ordered Ba0.25Sr0.25Ca0.5Te2 (#89) by HSE06 -> mixing enthalpy with respect to P4/nbm BaCaTe4 and P4/nbm SrCaTe4 2.478 meV atom⁻¹